Compound	Space group	Method	400–700 nm absorption cross section per volume of a sphere in water in the small-particle limit [μm²/μm³]	700–1350 nm absorption cross section per volume of a sphere in water in the small-particle limit [μm²/μm³]
SrCuAu4In2	R-3m, no. 166	r2SCAN meta-GGA	19	2.9